| crystal | symmetry | observed | theory | result |
|---|---|---|---|---|
| tavorite V(PO4)F | - | - | r²SCAN+U | vibrational contribution to the entropy at 50 K 4.9 J/(mol K) |
| Pt(SO4)2 | #12 | - | r²SCAN+rVV10 | vibrational contribution to the entropy at 50 K 20 J/(mol K) |
| V2OF5 | #1 | - | r²SCAN+U | vibrational contribution to the entropy at 50 K 8.0 J/(mol K) |
| Ti3TaC4 | #65 | - | DFT-r2SCAN | vibrational contribution to the entropy at 50 K 3.2 J/(mol K) |
| H2SeO4 | #19 | - | r²SCAN+rVV10 | vibrational contribution to the entropy at 50 K 13.3 J/(mol K) |
| BiMnIn2S6 | P21/m | - | r²SCAN+rVV10 | vibrational contribution to the entropy at 50 K 47 J/(mol K); vibrational contribution to the entropy at 100 K 120 J/(mol K); vibrational contribution to the entropy at 200 K 244 J/(mol K); vibrational contribution to the entropy at 298 K 332 J/(mol K); vibrational contribution to the entropy at 600 K 499 J/(mol K); vibrational contribution to the entropy at 1000 K 625 J/(mol K) |
| CdS | #160 | CdS (greenockite, P63mc): standard entropy 16.8 cal/(mol K) (298.15 K) | r²SCAN+rVV10 | vibrational contribution to the entropy at 50 K 13.2 J/(mol K); vibrational contribution to the entropy at 100 K 29.6 J/(mol K); vibrational contribution to the entropy at 200 K 55.0 J/(mol K); vibrational contribution to the entropy at 298 K 72.8 J/(mol K); vibrational contribution to the entropy at 600 K 106.2 J/(mol K); vibrational contribution to the entropy at 1000 K 131.4 J/(mol K) |
| LiVP2O7 | #4 | - | r²SCAN+U | vibrational contribution to the entropy at 50 K 7 J/(mol K) |
| NaVO2F2 | P21 | - | DFT-r2SCAN | vibrational contribution to the entropy at 50 K 9.6 J/(mol K) |
| RbPt(SO4)2 | #2 | - | DFT-r2SCAN | vibrational contribution to the entropy at 50 K 37 J/(mol K); vibrational contribution to the entropy at 100 K 91 J/(mol K); vibrational contribution to the entropy at 200 K 180 J/(mol K); vibrational contribution to the entropy at 298 K 252 J/(mol K); vibrational contribution to the entropy at 600 K 414 J/(mol K); vibrational contribution to the entropy at 1000 K 553 J/(mol K) |
| RuP3O9 | #2 | - | DFT-r2SCAN | vibrational contribution to the entropy at 50 K 12 J/(mol K) |
| SrLaO2(O2) | #8 | - | DFT-r2SCAN | vibrational contribution to the entropy at 50 K 13.2 J/(mol K) |
| ζ-V2O5 | #12 | - | DFT-r2SCAN | vibrational contribution to the entropy at 50 K 7.0 J/(mol K) |
| B20 RuSi | - | - | DFT-r2SCAN | vibrational contribution to the entropy at 50 K 1.6 J/(mol K) |
| Ti3VC4 | #65 | - | DFT-r2SCAN | vibrational contribution to the entropy at 50 K 1.6 J/(mol K) |
| LiO3 | #44 | - | DFT-r2SCAN | vibrational contribution to the entropy at 50 K 4.0 J/(mol K) |